{"compound": "ScAgInSn", "space_group": "Pmmm", "method": "r²SCAN", "resistivity times mean free path along worst axis [×10⁻¹⁶ Ω m²]": 18.0}
{"compound": "Ni5SnSb", "space_group": "#123", "method": "r²SCAN", "resistivity times mean free path along worst axis [×10⁻¹⁶ Ω m²]": 16.1}
{"compound": "BaRuSn3", "space_group": "#107", "method": "r²SCAN", "resistivity times mean free path along worst axis [×10⁻¹⁶ Ω m²]": 20.1}
{"compound": "BaAu11", "space_group": "#141", "method": "r²SCAN", "resistivity times mean free path along worst axis [×10⁻¹⁶ Ω m²]": 24.0}
{"compound": "NiPtGa4", "space_group": "#123", "method": "r²SCAN", "resistivity times mean free path along worst axis [×10⁻¹⁶ Ω m²]": 10.1}
{"compound": "Ba4Nb4O11", "space_group": "P4/mmm", "method": "r²SCAN", "resistivity times mean free path along worst axis [×10⁻¹⁶ Ω m²]": 76.5}
{"compound": "Na3Pd3In2", "space_group": "#189", "method": "r²SCAN", "resistivity times mean free path along worst axis [×10⁻¹⁶ Ω m²]": 21.4}
{"compound": "LaZn5Ga7", "space_group": "#44", "method": "r²SCAN", "resistivity times mean free path along worst axis [×10⁻¹⁶ Ω m²]": 12.3}
{"compound": "ScAu3", "space_group": "I4/mmm", "method": "r²SCAN", "resistivity times mean free path along worst axis [×10⁻¹⁶ Ω m²]": 16.3}
{"compound": "SnBi", "space_group": "Fmmm", "method": "r²SCAN+rVV10", "resistivity times mean free path along worst axis [×10⁻¹⁶ Ω m²]": 14.8}
{"compound": "CoSn2", "space_group": "#12", "method": "r²SCAN", "resistivity times mean free path along worst axis [×10⁻¹⁶ Ω m²]": 28.8, "spin polarisation of current [%]": 74}
{"compound": "BaCuVS3", "space_group": "#63", "method": "r²SCAN", "resistivity times mean free path along worst axis [×10⁻¹⁶ Ω m²]": 829, "spin polarisation of current [%]": 100}
{"compound": "TiW", "space_group": "#65", "method": "r²SCAN", "resistivity times mean free path along worst axis [×10⁻¹⁶ Ω m²]": 13.1, "spin polarisation of current [%]": 25}
{"compound": "MgTiZn4", "space_group": "#47", "method": "r²SCAN", "resistivity times mean free path along worst axis [×10⁻¹⁶ Ω m²]": 27.8}
{"compound": "GdY2Mg3ZnGa2", "space_group": "#38", "method": "r²SCAN", "resistivity times mean free path along worst axis [×10⁻¹⁶ Ω m²]": 113}
{"compound": "Sc5PdAg4", "space_group": "#123", "method": "r²SCAN", "resistivity times mean free path along worst axis [×10⁻¹⁶ Ω m²]": 14.7}
{"compound": "CaRhGe2", "space_group": "Cmcm", "method": "r²SCAN", "resistivity times mean free path along worst axis [×10⁻¹⁶ Ω m²]": 20.8}
{"compound": "Pd12CuBi3", "space_group": "P4/mmm", "method": "r²SCAN", "resistivity times mean free path along worst axis [×10⁻¹⁶ Ω m²]": 42.3}
{"compound": "Fe15GaGe4", "space_group": "#123", "method": "r²SCAN", "resistivity times mean free path along worst axis [×10⁻¹⁶ Ω m²]": 16.9, "spin polarisation of current [%]": 70}
{"compound": "Ti2NbV2B6", "space_group": "#65", "method": "r²SCAN", "resistivity times mean free path along worst axis [×10⁻¹⁶ Ω m²]": 30.3}
{"compound": "Sr2UNpN6", "space_group": "C2/m", "method": "r²SCAN", "resistivity times mean free path along worst axis [×10⁻¹⁶ Ω m²]": 31.3}
{"compound": "Zr6RhCu5", "space_group": "#65", "method": "r²SCAN", "resistivity times mean free path along worst axis [×10⁻¹⁶ Ω m²]": 15.7, "spin polarisation of current [%]": -31}
{"compound": "Sr2Cu3Sn5", "space_group": "Ibam", "method": "r²SCAN", "resistivity times mean free path along worst axis [×10⁻¹⁶ Ω m²]": 35.8}
{"compound": "Pd5Ga2Sn", "space_group": "I4/mcm", "method": "r²SCAN", "resistivity times mean free path along worst axis [×10⁻¹⁶ Ω m²]": 17.4}
{"compound": "Sr8SbP4", "space_group": "#12", "method": "r²SCAN+rVV10", "resistivity times mean free path along worst axis [×10⁻¹⁶ Ω m²]": 276, "spin polarisation of current [%]": 8}
{"compound": "SrZn2Ge2", "space_group": "#12", "method": "r²SCAN", "resistivity times mean free path along worst axis [×10⁻¹⁶ Ω m²]": 98.5}
{"compound": "Gd3Mg3HgIn2", "space_group": "#189", "method": "r²SCAN", "resistivity times mean free path along worst axis [×10⁻¹⁶ Ω m²]": 95.8}
{"compound": "Y5AgGa4", "space_group": "#123", "method": "r²SCAN", "resistivity times mean free path along worst axis [×10⁻¹⁶ Ω m²]": 59.6}
{"compound": "Ba2PdPt3As4", "space_group": "#115", "method": "r²SCAN", "resistivity times mean free path along worst axis [×10⁻¹⁶ Ω m²]": 66.5}
{"compound": "Ag5PdTe6", "space_group": "C2/m", "method": "r²SCAN+rVV10", "resistivity times mean free path along worst axis [×10⁻¹⁶ Ω m²]": 25.2}
{"compound": "Pd3PtAl3Si", "space_group": "#146", "method": "r²SCAN", "resistivity times mean free path along worst axis [×10⁻¹⁶ Ω m²]": 20.4}
{"compound": "YRhCu2", "space_group": "I4/mmm", "method": "r²SCAN", "resistivity times mean free path along worst axis [×10⁻¹⁶ Ω m²]": 20.6}